DFT results

crystal & symmetry & theory & result \\
\hline
orthorhombic LaTmS3 & Pnma & r²SCAN shifted to the HSE06 gap & zero-frequency electronic refractive index 2.55; electronic dielectric constant 6.49; RI at 589 nm 2.73; long-wavelength Δn 0.037; birefringence (λ = 589 nm) 0.050; E_onset (direct absorption, α = 1/μm) 2.51 eV \\
tetragonal Pt5Ag2ZnB2 & P4/mbm & r2SCAN & optical absorption per unit volume of a small spherical particle in water between 400 and 700 nm 18 μm²/μm³; optical absorption per unit volume of a small spherical particle in water between 700 and 1350 nm 5.4 μm²/μm³ \\
C20H18O8 & P-1 & r²SCAN+rVV10 & number of electrons in occupied 2p states per C atom 2.6; carbon 2p band centre (filled states only, valence band top at zero) -5.43 eV; number of electrons in occupied 1s states per H atom 0.6; hydrogen 1s band centre (filled states only, valence band top at zero) -6.08 eV; number of electrons in occupied 2p states per O atom 4.4; oxygen 2p band centre (filled states only, valence band top at zero) -4.47 eV \\
triclinic Li2NpSnBr8 & P-1 & r²SCAN+U & VBM offset between the two spin channels 0.10 eV; opposite-spin conduction band edge above the CBM 0.82 eV \\